First-principles data

Crystal; Symmetry; System; Theory; Remark; Result
rhombohedral GaInZnO4; R3m, #160; point defect Sn_Zn, ordered host, 1×10²⁰ defects per cm³ in charge state +2, excluding free-carrier scattering; PBEsol (partly with r2SCAN force constants) + T-matrix and Boltzmann transport; "the same calculation in r2SCAN missed its lab check on dopants that give free carriers; the real, disordered material conducts heat much less well"; "avg. phonon-defect scattering rate (ΔM only, f = 0.5 THz) 0.0038 ns⁻¹; avg. phonon-defect scattering rate (ΔM only, f = 1 THz) 0.073 ns⁻¹; avg. phonon-defect scattering rate (ΔM only, f = 1.5 THz) 0.50 ns⁻¹; avg. phonon-defect scattering rate (ΔM only, f = 2 THz) 3.6 ns⁻¹; avg. phonon-defect scattering rate (ΔM only, f = 3 THz) 36 ns⁻¹; avg. phonon-defect scattering rate (ΔM only, f = 4 THz) 29 ns⁻¹"
rock-salt MgO; -; point defect Al_Mg, 1E20 defects/cc, defect charge +1, free-carrier scattering off; r2SCAN + T-matrix and Boltzmann transport; this method missed its lab check on dopants that give free carriers; "avg. phonon-defect scattering rate (ΔM only, f = 2 THz) 0.0011 ns⁻¹; avg. phonon-defect scattering rate (ΔM only, f = 3 THz) 0.0062 ns⁻¹; avg. phonon-defect scattering rate (ΔM only, f = 4 THz) 0.022 ns⁻¹; avg. phonon-defect scattering rate (ΔM only, f = 6 THz) 0.18 ns⁻¹; avg. phonon-defect scattering rate (ΔM only, f = 8 THz) 2.1 ns⁻¹; avg. phonon-defect scattering rate (ΔM only, f = 12 THz) 1.2 ns⁻¹"
zinc-blende AlAs; F-43m, #216; point defect Sn_As, 1E20 defects/cc, defect charge -1, free-carrier scattering off; HSE06 (partly with r2SCAN force constants) + T-matrix and Boltzmann transport; the same calculation in r2SCAN missed its lab check on dopants that give free carriers; "avg. phonon-defect scattering rate (ΔM only, f = 0.5 THz) 0.0055 ns⁻¹; avg. phonon-defect scattering rate (ΔM only, f = 1 THz) 0.11 ns⁻¹; avg. phonon-defect scattering rate (ΔM only, f = 1.5 THz) 0.81 ns⁻¹; avg. phonon-defect scattering rate (ΔM only, f = 2 THz) 5.3 ns⁻¹; avg. phonon-defect scattering rate (ΔM only, f = 3 THz) 23 ns⁻¹; avg. phonon-defect scattering rate (ΔM only, f = 4 THz) 14 ns⁻¹"
diamond cubic Si; Fd-3m; Mo on Si's site, neutral, 2 unpaired electrons, 1e20 defects/cm³; HSE06 (partly with r2SCAN force constants) + T-matrix and Boltzmann transport; "the same calculation in r2SCAN missed its lab check; leaves out scattering by the defect's spin or reorientation; from a small supercell, whose images affect the defect strongly"; "avg. phonon-defect scattering rate (ΔM only, f = 1 THz) 0.17 ns⁻¹; avg. phonon-defect scattering rate (ΔM only, f = 1.5 THz) 1.1 ns⁻¹; avg. phonon-defect scattering rate (ΔM only, f = 2 THz) 5.3 ns⁻¹; avg. phonon-defect scattering rate (ΔM only, f = 3 THz) 160 ns⁻¹; avg. phonon-defect scattering rate (ΔM only, f = 4 THz) 93 ns⁻¹; avg. phonon-defect scattering rate (ΔM only, f = 6 THz) 52 ns⁻¹"
α-Al2O3; R-3c, #167; point defect C_Al, q = +1, C relaxed off-site, no electron–phonon scattering, defect density 1e20 cm⁻³; HSE06 (partly with r2SCAN force constants) + T-matrix and Boltzmann transport; the same calculation in r2SCAN missed its lab check on dopants that give free carriers; "avg. phonon-defect scattering rate (ΔM only, f = 2 THz) 0.022 ns⁻¹; avg. phonon-defect scattering rate (ΔM only, f = 3 THz) 0.11 ns⁻¹; avg. phonon-defect scattering rate (ΔM only, f = 4 THz) 0.37 ns⁻¹; avg. phonon-defect scattering rate (ΔM only, f = 6 THz) 2.2 ns⁻¹; avg. phonon-defect scattering rate (ΔM only, f = 8 THz) 11 ns⁻¹; avg. phonon-defect scattering rate (ΔM only, f = 12 THz) 18 ns⁻¹"
zinc-blende InP; F-43m; C on In's site, neutral, 1 unpaired electron, C relaxed off the site, 1e20 defects/cm³; r2SCAN + T-matrix and Boltzmann transport; "this method missed its lab check; leaves out scattering by the defect's spin or reorientation"; "avg. phonon-defect scattering rate (ΔM only, f = 0.5 THz) 0.039 ns⁻¹; avg. phonon-defect scattering rate (ΔM only, f = 1 THz) 0.68 ns⁻¹; avg. phonon-defect scattering rate (ΔM only, f = 1.5 THz) 4.1 ns⁻¹; avg. phonon-defect scattering rate (ΔM only, f = 2 THz) 17 ns⁻¹; avg. phonon-defect scattering rate (ΔM only, f = 3 THz) 95 ns⁻¹"
zinc-blende BP; -; point defect C_P, 1E20 defects/cc, defect charge -1, free-carrier scattering off; PBEsol (partly with r2SCAN force constants) + T-matrix and Boltzmann transport; "the same calculation in r2SCAN missed its lab check on dopants that give free carriers; from a small supercell, whose images affect the defect strongly"; "avg. phonon-defect scattering rate (ΔM only, f = 1.5 THz) 0.014 ns⁻¹; avg. phonon-defect scattering rate (ΔM only, f = 2 THz) 0.044 ns⁻¹; avg. phonon-defect scattering rate (ΔM only, f = 3 THz) 0.22 ns⁻¹; avg. phonon-defect scattering rate (ΔM only, f = 4 THz) 0.72 ns⁻¹; avg. phonon-defect scattering rate (ΔM only, f = 6 THz) 4.4 ns⁻¹; avg. phonon-defect scattering rate (ΔM only, f = 8 THz) 18 ns⁻¹"
zinc-blende BAs; -; point defect W_B, charge state -1, off-site W (interstitial–vacancy-like), free-carrier scattering neglected, defect concentration 1×10²⁰ cm⁻³; PBEsol (partly with r2SCAN force constants) + T-matrix and Boltzmann transport; "the same calculation in r2SCAN missed its lab check on dopants that give free carriers; rough, as its electronic state depends on the k-points; sensitive to a small gap between the defect's levels"; "avg. phonon-defect scattering rate (ΔM only, f = 1.5 THz) 2.1 ns⁻¹; avg. phonon-defect scattering rate (ΔM only, f = 2 THz) 11 ns⁻¹; avg. phonon-defect scattering rate (ΔM only, f = 3 THz) 260 ns⁻¹; avg. phonon-defect scattering rate (ΔM only, f = 4 THz) 71 ns⁻¹; avg. phonon-defect scattering rate (ΔM only, f = 6 THz) 40 ns⁻¹; avg. phonon-defect scattering rate (ΔM only, f = 8 THz) 58 ns⁻¹"
zinc-blende Ge0.5Si0.5; F-43m, #216; point defect Sb_Si, ordered host, 1×10²⁰ defects per cm³ in charge state +1, excluding free-carrier scattering; HSE06 (partly with r2SCAN force constants) + T-matrix and Boltzmann transport; "the same calculation in r2SCAN missed its lab check on dopants that give free carriers; the real, disordered material conducts heat much less well"; "avg. phonon-defect scattering rate (ΔM only, f = 0.5 THz) 0.016 ns⁻¹; avg. phonon-defect scattering rate (ΔM only, f = 1 THz) 0.32 ns⁻¹; avg. phonon-defect scattering rate (ΔM only, f = 1.5 THz) 2.5 ns⁻¹; avg. phonon-defect scattering rate (ΔM only, f = 2 THz) 19 ns⁻¹; avg. phonon-defect scattering rate (ΔM only, f = 3 THz) 53 ns⁻¹; avg. phonon-defect scattering rate (ΔM only, f = 4 THz) 26 ns⁻¹"
4H-SiC; P63mc; Cu on C's site, 4H polytype, quasi-cubic (k) C site, neutral, 3 unpaired electrons, 1e20 defects/cm³; PBEsol (partly with r2SCAN force constants) + T-matrix and Boltzmann transport; "the same calculation in r2SCAN missed its lab check; leaves out scattering by the defect's spin or reorientation; from a small supercell, whose images affect the defect strongly"; "avg. phonon-defect scattering rate (ΔM only, f = 2 THz) 0.32 ns⁻¹; avg. phonon-defect scattering rate (ΔM only, f = 3 THz) 2.0 ns⁻¹; avg. phonon-defect scattering rate (ΔM only, f = 4 THz) 9.1 ns⁻¹; avg. phonon-defect scattering rate (ΔM only, f = 6 THz) 140 ns⁻¹; avg. phonon-defect scattering rate (ΔM only, f = 8 THz) 92 ns⁻¹; avg. phonon-defect scattering rate (ΔM only, f = 12 THz) 55 ns⁻¹"
bixbyite In2O3; Ia-3; Fe on In's site, S6-symmetric In site, charge +2, 3 unpaired electrons, no free-carrier scattering, 1e20 defects/cm³; PBEsol (partly with r2SCAN force constants) + T-matrix and Boltzmann transport; "the same calculation in r2SCAN missed its lab check on dopants that give free carriers; leaves out scattering by the defect's spin or reorientation; the change in the bonds probably reaches beyond the atoms calculated"; "avg. phonon-defect scattering rate (ΔM only, f = 0.5 THz) 0.0044 ns⁻¹; avg. phonon-defect scattering rate (ΔM only, f = 1 THz) 0.069 ns⁻¹; avg. phonon-defect scattering rate (ΔM only, f = 1.5 THz) 0.35 ns⁻¹; avg. phonon-defect scattering rate (ΔM only, f = 2 THz) 1.2 ns⁻¹; avg. phonon-defect scattering rate (ΔM only, f = 3 THz) 11 ns⁻¹; avg. phonon-defect scattering rate (ΔM only, f = 4 THz) 24 ns⁻¹"
cubic C; Fd-3m, #227; point defect Sc_C, 1E20 defects/cc, defect charge +1, free-carrier scattering off; HSE06 (partly with r2SCAN force constants) + T-matrix and Boltzmann transport; "the same calculation in r2SCAN missed its lab check on dopants that give free carriers; rough, as its electronic state depends on the k-points"; "avg. phonon-defect scattering rate (ΔM only, f = 4 THz) 0.36 ns⁻¹; avg. phonon-defect scattering rate (ΔM only, f = 6 THz) 2.4 ns⁻¹; avg. phonon-defect scattering rate (ΔM only, f = 8 THz) 12 ns⁻¹; avg. phonon-defect scattering rate (ΔM only, f = 12 THz) 240 ns⁻¹; avg. phonon-defect scattering rate (ΔM only, f = 16 THz) 120 ns⁻¹; avg. phonon-defect scattering rate (ΔM only, f = 24 THz) 71 ns⁻¹"
rutile GeO2; P42/mnm; Y on Ge's site, charge -1, no free-carrier scattering, 1e20 defects/cm³; HSE06 (partly with r2SCAN force constants) + T-matrix and Boltzmann transport; the same calculation in r2SCAN missed its lab check on dopants that give free carriers; "avg. phonon-defect scattering rate (ΔM only, f = 1.5 THz) 0.0082 ns⁻¹; avg. phonon-defect scattering rate (ΔM only, f = 2 THz) 0.028 ns⁻¹; avg. phonon-defect scattering rate (ΔM only, f = 3 THz) 0.19 ns⁻¹; avg. phonon-defect scattering rate (ΔM only, f = 4 THz) 1.2 ns⁻¹; avg. phonon-defect scattering rate (ΔM only, f = 6 THz) 6.6 ns⁻¹; avg. phonon-defect scattering rate (ΔM only, f = 8 THz) 4.0 ns⁻¹"
BN; F-43m; Na on B's site, charge +1, 3 unpaired electrons, no free-carrier scattering, 1e20 defects/cm³; PBEsol (partly with r2SCAN force constants) + T-matrix and Boltzmann transport; "the same calculation in r2SCAN missed its lab check on dopants that give free carriers; leaves out scattering by the defect's spin or reorientation; from a small supercell, whose images affect the defect strongly"; "avg. phonon-defect scattering rate (ΔM only, f = 3 THz) 0.023 ns⁻¹; avg. phonon-defect scattering rate (ΔM only, f = 4 THz) 0.078 ns⁻¹; avg. phonon-defect scattering rate (ΔM only, f = 6 THz) 0.48 ns⁻¹; avg. phonon-defect scattering rate (ΔM only, f = 8 THz) 2.0 ns⁻¹; avg. phonon-defect scattering rate (ΔM only, f = 12 THz) 25 ns⁻¹; avg. phonon-defect scattering rate (ΔM only, f = 16 THz) 56 ns⁻¹"
w-AlN; -; point defect Ta_Al, 1E20 defects/cc, defect charge +2, free-carrier scattering off; HSE06 (partly with r2SCAN force constants) + T-matrix and Boltzmann transport; the same calculation in r2SCAN missed its lab check on dopants that give free carriers; "avg. phonon-defect scattering rate (ΔM only, f = 2 THz) 7.0 ns⁻¹; avg. phonon-defect scattering rate (ΔM only, f = 3 THz) 120 ns⁻¹; avg. phonon-defect scattering rate (ΔM only, f = 4 THz) 540 ns⁻¹; avg. phonon-defect scattering rate (ΔM only, f = 6 THz) 88 ns⁻¹; avg. phonon-defect scattering rate (ΔM only, f = 8 THz) 58 ns⁻¹; avg. phonon-defect scattering rate (ΔM only, f = 12 THz) 76 ns⁻¹"
wurtzite GaN; P63mc, #186; point defect Au_Ga, q = +1, S = 3/2, without phonon–carrier scattering, n_def = 1×10²⁰ cm⁻³; HSE06 (partly with r2SCAN force constants) + T-matrix and Boltzmann transport; "the same calculation in r2SCAN missed its lab check on dopants that give free carriers; leaves out scattering by the defect's spin or reorientation; from a small supercell, whose images affect the defect strongly"; "avg. phonon-defect scattering rate (ΔM only, f = 1 THz) 0.17 ns⁻¹; avg. phonon-defect scattering rate (ΔM only, f = 1.5 THz) 1.1 ns⁻¹; avg. phonon-defect scattering rate (ΔM only, f = 2 THz) 4.9 ns⁻¹; avg. phonon-defect scattering rate (ΔM only, f = 3 THz) 99 ns⁻¹; avg. phonon-defect scattering rate (ΔM only, f = 4 THz) 83 ns⁻¹; avg. phonon-defect scattering rate (ΔM only, f = 6 THz) 34 ns⁻¹"
diamond-cubic Ge; -; point defect Te_Ge, 1E20 defects/cc, defect charge +2, free-carrier scattering off; PBEsol (partly with r2SCAN force constants) + T-matrix and Boltzmann transport; "the same calculation in r2SCAN missed its lab check on dopants that give free carriers; from a small supercell, whose images affect the defect strongly; the host's gap nearly or wholly closes in this functional"; "avg. phonon-defect scattering rate (ΔM only, f = 0.5 THz) 0.0084 ns⁻¹; avg. phonon-defect scattering rate (ΔM only, f = 1 THz) 0.18 ns⁻¹; avg. phonon-defect scattering rate (ΔM only, f = 1.5 THz) 2.6 ns⁻¹; avg. phonon-defect scattering rate (ΔM only, f = 2 THz) 16 ns⁻¹; avg. phonon-defect scattering rate (ΔM only, f = 3 THz) 9.3 ns⁻¹; avg. phonon-defect scattering rate (ΔM only, f = 4 THz) 4.0 ns⁻¹"
monoclinic ZrO2; -; point defect Sb_Zr, 1E20 defects/cc, defect charge +1, free-carrier scattering off; r2SCAN + T-matrix and Boltzmann transport; "this method missed its lab check on dopants that give free carriers; the host's anharmonic force constants fit less well than usual"; "avg. phonon-defect scattering rate (ΔM only, f = 1.5 THz) 0.063 ns⁻¹; avg. phonon-defect scattering rate (ΔM only, f = 2 THz) 0.23 ns⁻¹; avg. phonon-defect scattering rate (ΔM only, f = 3 THz) 2.2 ns⁻¹; avg. phonon-defect scattering rate (ΔM only, f = 4 THz) 7.8 ns⁻¹; avg. phonon-defect scattering rate (ΔM only, f = 6 THz) 8.2 ns⁻¹; avg. phonon-defect scattering rate (ΔM only, f = 8 THz) 8.9 ns⁻¹"
ZB GaAs; -; point defect Zn_Ga, 1E20 defects/cc, defect charge -1, free-carrier scattering off; PBEsol (partly with r2SCAN force constants) + T-matrix and Boltzmann transport; "the same calculation in r2SCAN missed its lab check on dopants that give free carriers; the change in the bonds probably reaches beyond the atoms calculated"; "avg. phonon-defect scattering rate (ΔM only, f = 0.5 THz) 5.3e-05 ns⁻¹; avg. phonon-defect scattering rate (ΔM only, f = 1 THz) 0.0011 ns⁻¹; avg. phonon-defect scattering rate (ΔM only, f = 1.5 THz) 0.011 ns⁻¹; avg. phonon-defect scattering rate (ΔM only, f = 2 THz) 0.092 ns⁻¹; avg. phonon-defect scattering rate (ΔM only, f = 3 THz) 0.20 ns⁻¹; avg. phonon-defect scattering rate (ΔM only, f = 4 THz) 0.033 ns⁻¹"
cubic GaP; -; point defect Na_Ga, 1E20 defects/cc, defect charge -2, free-carrier scattering off; HSE06 (partly with r2SCAN force constants) + T-matrix and Boltzmann transport; the same calculation in r2SCAN missed its lab check on dopants that give free carriers; "avg. phonon-defect scattering rate (ΔM only, f = 0.5 THz) 0.0039 ns⁻¹; avg. phonon-defect scattering rate (ΔM only, f = 1 THz) 0.065 ns⁻¹; avg. phonon-defect scattering rate (ΔM only, f = 1.5 THz) 0.36 ns⁻¹; avg. phonon-defect scattering rate (ΔM only, f = 2 THz) 1.3 ns⁻¹; avg. phonon-defect scattering rate (ΔM only, f = 3 THz) 12 ns⁻¹"
β-Ga2O3; C2/m, #12; point defect W_Ga, octahedral Ga position, defect charge +3, N_defect = 1 x 10^20 cm^-3, carrier scattering of phonons omitted; PBEsol (partly with r2SCAN force constants) + T-matrix and Boltzmann transport; "the same calculation in r2SCAN missed its lab check on dopants that give free carriers; the change in the bonds probably reaches beyond the atoms calculated; the longest shear waves are probably too slow"; avg. phonon-defect scattering rate (ΔM only, f = 1 THz) 0.30 ns⁻¹
zinc-blende InAs; -; point defect Si_In, 1E20 defects/cc, defect charge +1, free-carrier scattering off; PBEsol (partly with r2SCAN force constants) + T-matrix and Boltzmann transport; "the same calculation in r2SCAN missed its lab check on dopants that give free carriers; the host's gap nearly or wholly closes in this functional"; "avg. phonon-defect scattering rate (ΔM only, f = 0.5 THz) 0.041 ns⁻¹; avg. phonon-defect scattering rate (ΔM only, f = 1 THz) 0.96 ns⁻¹; avg. phonon-defect scattering rate (ΔM only, f = 1.5 THz) 14 ns⁻¹; avg. phonon-defect scattering rate (ΔM only, f = 2 THz) 34 ns⁻¹"
monoclinic HfO2; -; point defect Sn_Hf, charge q = 0, n_def = 1×10²⁰ cm⁻³; r2SCAN + T-matrix and Boltzmann transport; "this method missed its lab check; the host's anharmonic force constants fit less well than usual"; "avg. phonon-defect scattering rate (ΔM only, f = 1.5 THz) 0.13 ns⁻¹; avg. phonon-defect scattering rate (ΔM only, f = 2 THz) 0.47 ns⁻¹; avg. phonon-defect scattering rate (ΔM only, f = 3 THz) 3.5 ns⁻¹; avg. phonon-defect scattering rate (ΔM only, f = 4 THz) 15 ns⁻¹; avg. phonon-defect scattering rate (ΔM only, f = 6 THz) 24 ns⁻¹; avg. phonon-defect scattering rate (ΔM only, f = 8 THz) 31 ns⁻¹"
beta-Si3N4; P63/m, #176; point defect As_Si, 1E20 defects/cc, defect charge +1, free-carrier scattering off; PBEsol (partly with r2SCAN force constants) + T-matrix and Boltzmann transport; "the same calculation in r2SCAN missed its lab check on dopants that give free carriers; this method makes the pure crystal's conductivity far too high"; "avg. phonon-defect scattering rate (ΔM only, f = 2 THz) 0.51 ns⁻¹; avg. phonon-defect scattering rate (ΔM only, f = 3 THz) 3.8 ns⁻¹; avg. phonon-defect scattering rate (ΔM only, f = 4 THz) 12 ns⁻¹; avg. phonon-defect scattering rate (ΔM only, f = 6 THz) 95 ns⁻¹; avg. phonon-defect scattering rate (ΔM only, f = 8 THz) 65 ns⁻¹; avg. phonon-defect scattering rate (ΔM only, f = 12 THz) 49 ns⁻¹"